First-principles data

hydroxylated β-Ga2O3(010) surface with 5.8 terminal and 5.8 bridging OH groups per nm², Ga atom (in CH4GaO; bonded to O and C, and to 2 O of the surface) of the adsorbed product of the step O-GaMe2* + H2O → O-GaMe(OH)* + CH4 (earlier: GaMe3 binds at O-H and loses Me as CH4), surface concentration Γ = 0.73 nm⁻²
functional: PBEsol ΔSCF on r2SCAN+rVV10 geometries
remark: its lab check passed, but had no case like this; the product may have lower forms
ΔBE(Ga 2p3/2) vs. the substrate peak: 0.53 eV

amorphous HfO2 with 6.7 F atoms/nm², Ga atom (bonded to 3 C, and to O of the surface) of intact adsorbed GaMe3, surface concentration Γ = 0.84 nm⁻²
functional: PBEsol ΔSCF on r2SCAN+rVV10 geometries
remark: not checked against measurements; one small patch, and a learned potential made the glass; the surface is metastable, as it has a lower form
Ga 2p3/2 core-level shift with respect to Ga bound to 3 C in gaseous Ga(CH3)3: -0.85 eV